## substitutional Ta on the Si site 2.8 Å below the Si/Ti-terminated C54-TiSi₂(131) surface, a < b < c setting
BEEF-vdW on rescaled rev-vdW-DF2 geometries results
remark: the same calculation in rev-vdW-DF2 missed its lab check on pure metals
E_f(Ta_Si) with respect to solid Ta and Si: 1.21 eV
solute segregation energy (zero at the corresponding site 4.6 Å deep, negative where this site is more stable): -0.36 eV